Calculations on C2/c Pd5B2(100)/P4_2/mnm TiO2(100) with r2SCAN+rVV10 (remark: this method failed a lab check: work of separation) yield a work of separation of 0.968 J/m². With r2SCAN+rVV10, we obtain for WSeS on MoS2 a binding energy of 17.7 meV/Å², a spacing of 3.39 Å and an interface dipole of -0.0195 eV. With DFT (r2SCAN), we obtain for KNaTiMn2As2O2 (I4mm) a largest atomic moment of 3.75 μB, a magnetisation of 0.00 T and a lead of parallel spins over the best other order of -492.4 meV per magnetic atom. Calculations on CaSnO3/AgNbO3 on Y0.5Bi0.5ScO3(001) with a dielectric-dependent hybrid with spin–orbit coupling (remark: this method failed a lab check: barrier for electrons) yield an electron barrier from the first layer into the second of -1.10 eV. Calculations on Pnma SrHfO3(001)/F-43m CdTe(110) with r2SCAN+rVV10 yield a work of separation of 0.670 J/m², a shortest distance across of 2.19 Å and an interface dipole of -0.316 eV. With DFT (r2SCAN), we obtain for In3Sn4O12 (R3) a shear modulus of 60 GPa and a Young's modulus of 162 GPa. With r2SCAN+rVV10 with HSE06 band edges, we obtain for Pm-3m RuAl(111) on Pmn21 Cu2HgSiS4(010) (remark: this method failed a lab check: a barrier's change between two metals on one substrate) an electron barrier of 0.471 eV and a hole barrier of 1.17 eV. With r2SCAN+rVV10 with HSE06 band edges, we obtain for Pbca HfO2(001) on Pnma Sr2Si(100) a valence offset (film less substrate) of -5.08 eV and a conduction offset (film less substrate) of 0.142 eV. Calculations on Im-3m Fe(110) on F-43m BP(110), fit 2 with r2SCAN+rVV10 yield a shortest distance across of 2.01 Å and an interface dipole of -0.114 eV. With r2SCAN+rVV10, we obtain for Fm-3m PtIn2(111) on P-6m2 GaSe(0001) a shortest distance across of 3.11 Å and an interface dipole of 0.0651 eV. Calculations on a (312)-oriented Ti6IrGa surface (Pm-3) with DFT (PBEsol) yield a surface energy of 2.21 J/m². With r2SCAN+rVV10 with HSE06 band edges, we obtain for the P4_2/mnm ZnF2(110)/P6_3mc ZnO(10-10) heterojunction a valence offset (film less substrate) of -1.65 eV and a conduction offset (film less substrate) of 1.99 eV. Calculations on P6_3/mmc MoSe2(0001)/I4_1/a BaWO4(101), lattice match 2 with r2SCAN+rVV10 yield a work of separation of 0.291 J/m², a shortest distance across of 3.12 Å and an interface dipole of 0.331 eV. With r2SCAN+rVV10, we obtain for R-3m KLaO2(10-14)/Pm-3m CsPbF3(100) a work of separation of 0.418 J/m², a shortest distance across of 2.54 Å and an interface dipole of 0.534 eV. Calculations on two-layer AlS with r2SCAN+rVV10 yield a normal stiffness of 45.3 GPa/nm, a shear stiffness of 11.2 GPa/nm and a gap between the layers' outermost nuclei of 3.28 Å. With r2SCAN+rVV10, we obtain for Ta4CN (P2_1/c) a net moment of 0.00 μB per atom. Calculations on the Pca2_1 HfO2(100)/I-42d CuBS2(101) heterojunction with r2SCAN+rVV10 with HSE06 band edges yield a valence offset (film less substrate) of -3.30 eV and a conduction offset (film less substrate) of 0.00186 eV. With r2SCAN+rVV10 with HSE06 band edges, we obtain for the Fm-3m Co2FeAl(111)/Fm-3m CaF2(111) interface (remark: this method failed a lab check: a barrier's change between two metals on one substrate) an electron barrier of 2.23 eV and a hole barrier of 7.27 eV. Calculations on the monolayer SnO/NbN(100) interface with r2SCAN+rVV10 (remark: the sheet didn't stay whole) yield a unrelaxed work of separation of 1.28 J/m², a spacing of 2.80 Å, a work function of the contact of 3.16 eV and a change of vacuum level on adding the sheet of 0.389 eV. Calculations on Pbam Ru5Si3(110)/Fd-3m Ge(110) with r2SCAN+rVV10 yield a shortest distance across of 2.44 Å and an interface dipole of 0.218 eV. With r2SCAN+rVV10, we obtain for Ir(001) on a ZrO2-ended BaZrO3(001) (cubic perovskite structure) substrate (remark: this method failed a lab check: a work of adhesion's change between two substrates) a work of separation of 1.88 J/m², a work of adhesion (at most twice the metal's surface energy) of 1.88 J/m² and a contact angle of 118 degrees. With DFT (r2SCAN), we obtain for Ni8Ga4N (P4/mmm) a bulk modulus of 192 GPa. Calculations on R-3m NaYS2(10-11)/I4/mmm Bi2O2Se(101) with r2SCAN+rVV10 yield a work of separation of 0.553 J/m², a shortest distance across of 2.26 Å and an interface dipole of -0.178 eV. Calculations on two-layer Ga2Te5 with r2SCAN+rVV10 yield a normal stiffness of 38.7 GPa/nm, a shear stiffness of 16.7 GPa/nm and a gap between the layers' outermost nuclei of 2.62 Å.